Computed values

Crystal	Symmetry	Functional	K0 [GPa]
Li2PbGeO4	I-42m	r2SCAN	91
Ca3Si9B36C	R3m	r2SCAN	168
YCu3Se3	R-3	r2SCAN	67
Cr3P4O14	P-1	r²SCAN+U	90
Y2Ir5P2	P4/mmm	r2SCAN	202
silver chromium fluoride (AgCrF6)	P-1	r2SCAN	30
Cu2BS3	Cmc21	r2SCAN	104
titanium vanadium carbide (TiVC2)	C2/m	r2SCAN	291